First-principles data

r²SCAN predicts that Al2SeSi (I-42d) has a volume per atom of 23.4 A^3/atom.
GGA-PBEsol predicts that SrCa2O3 (P-3m1) (at 4 GPa) has a volume per atom of 14.2 A^3/atom.